{"compound": "α-quartz SiO2(0001) with 9.7 F per nm²", "system": "etch step (*O)SiF3 + H(g) → *O• + SiHF3(g) (H• breaking the last Si-O back bond, from the Si side; once the site has reacted with 1 HF), 1.44 nm² cell", "method": "HSE06-D3(BJ)//r2SCAN+rVV10 with a ωB97M-V cluster correction", "remark": "not checked against measurements", "E_ads = E(surface + reactant) − E(surface) − E(reactant) [eV]": 0.03, "ΣE(isolated products) − ΣE(isolated reactants) [eV]": 2.13, "energy of reaction from infinitely separated reactants to surface-bound products prior to desorption [eV]": 1.71, "desorption energy of the gas-phase product [eV]": 0.42}